r²SCAN run on YRhIr (space group Imma) finished: mean interband ε2 from 800 to 2500 nm = 61
r²SCAN run on NbNi6Ge (space group P-6m2) finished: mean interband ε2 from 800 to 2500 nm = 42
r2SCAN+rVV10 run on N1 Rh1 Sr2 (space group P4/mmm, #123) finished: mean interband ε2 from 800 to 2500 nm = 12
r²SCAN run on BaYZn2Ge2 (space group P-3m1) finished: mean interband ε2 from 800 to 2500 nm = 9.4
r²SCAN run on Al1 C2 Ga1 Hf4 (space group P6̄m2, #187) finished: mean interband ε2 from 800 to 2500 nm = 18
r²SCAN run on Al1 Ca1 Si1 (space group I4₁md, #109) finished: mean interband ε2 from 800 to 2500 nm = 12
r²SCAN run on In3 Pd1 Pt2 Sc3 (space group P6̄2m, #189) finished: mean interband ε2 from 800 to 2500 nm = 24
r²SCAN run on Ag4 Mg1 Sb2 (space group R3̄m, #166) finished: mean interband ε2 from 800 to 2500 nm = 13
r²SCAN run on Al4 Au1 Ge2 Y1 (space group R3̄m, #166) finished: mean interband ε2 from 800 to 2500 nm = 13
r²SCAN run on B1 C1 Ni1 Y1 (space group P4/nmm, #129) finished: mean interband ε2 from 800 to 2500 nm = 19
r²SCAN run on Ca4 Ge1 In3 (space group Pmm2, #25) finished: mean interband ε2 from 800 to 2500 nm = 12
r²SCAN run on Al1 Ga5 Y1 (space group P4/mmm, #123) finished: mean interband ε2 from 800 to 2500 nm = 56
r²SCAN run on Al3 Mg2 Ru1 (space group P6₃/mmc, #194) finished: mean interband ε2 from 800 to 2500 nm = 33
r²SCAN run on Ir1 La2 Rh3 (space group R3̄m, #166) finished: mean interband ε2 from 800 to 2500 nm = 56
r²SCAN run on La4 Si5 Zn3 (space group P6̄m2, #187) finished: mean interband ε2 from 800 to 2500 nm = 27
r2SCAN+rVV10 run on C3 O1 Y8 (space group R3̄m, #166) finished: mean interband ε2 from 800 to 2500 nm = 15
r²SCAN run on Hf4 Sc1 Se8 (space group R3̄m, #166) finished: mean interband ε2 from 800 to 2500 nm = 4.4
r²SCAN run on Ga1 Ni2 P1 (space group P2₁/c, #14) finished: mean interband ε2 from 800 to 2500 nm = 32
r²SCAN run on Cu2 Pt1 Zn1 (space group P4/mmm, #123) finished: mean interband ε2 from 800 to 2500 nm = 27
r2SCAN+rVV10 run on Ba5 I4 Pb1 (space group I4/m, #87) finished: mean interband ε2 from 800 to 2500 nm = 4.3
r²SCAN run on Y2Ru3Si (space group P63/mmc) finished: mean interband ε2 from 800 to 2500 nm = 53
r²SCAN run on Th2Rh5Ge2 (space group P4/mmm) finished: mean interband ε2 from 800 to 2500 nm = 40
r²SCAN run on Er2 Mg1 (space group I4/mmm, #139) finished: mean interband ε2 from 800 to 2500 nm = 33
r²SCAN run on Pd5 Sb1 Zn2 (space group Fmm2, #42) finished: mean interband ε2 from 800 to 2500 nm = 52